Simulation summary

thermal ALD of copper on Cu(111) from Cu(acac)(P(CH3)3) then HCHO, doses: 10 Pa for 2 s then 100 Pa for 10 s, with 5 s purges, acac: acetylacetonate
functional: a mean-field microkinetic model on rev-vdW-DF2 (worse than guessing on published processes)
remark: this model missed its lab check; the model has no sink for the precursor's carbon, so any that stays limits growth; unlimited, CVD-like growth from an endless supply of gas
net Cu growth per cycle at 100 °C: 24000 atoms/nm²